Simulation summary

| crystal | symmetry | functional | mean first-shell distance ⟨R⟩ for the P site [Å] |
|---|---|---|---|
| ordered Ta$_{0.25}$Nb$_{0.75}$PO | Cm, no. 8 | r2SCAN meta-GGA | 2.520 |